Simulation summary

cesium strontium magnesium fluoride (Cs2SrMgF6) (space group Fm-3m) by PBE -> density 4.47 g/cm³, energy above competing phases 5 meV/atom, cohesive energy 4.47 eV/atom
VBeB4 (space group Pmma) by r2SCAN -> density 3.65 g/cm³, cohesive energy 5.80 eV/atom, states at Fermi level 0.14 per eV per atom
Na3Co5O10 (space group Cm) by r2SCAN+U -> density 4.61 g/cm³, energy above competing phases 29 meV/atom
Rb2Na9LiO6 (space group Pm) by r2SCAN -> density 3.00 g/cm³
silver gold sulfide (AgAuS) (space group Cc) by r2SCAN+rVV10 -> density 9.46 g/cm³, energy above competing phases -15 meV/atom, cohesive energy 3.47 eV/atom; vs observed: AgAuS (petrovskaite): density = 9.44 g/cm³ (X-ray density)
titanium tin hydride (Ti7SnH2) (space group Fm-3m) by r2SCAN -> density 5.32 g/cm³, energy above competing phases 46 meV/atom, cohesive energy 4.33 eV/atom, states at Fermi level 1.01 per eV per atom
Li2Co5O8 (space group C2/m) by r2SCAN+U -> density 5.45 g/cm³, energy above competing phases 88 meV/atom
GaTcI3Cl4 (space group P21/m) by r2SCAN+rVV10 -> density 4.20 g/cm³, energy above competing phases 42 meV/atom, cohesive energy 2.94 eV/atom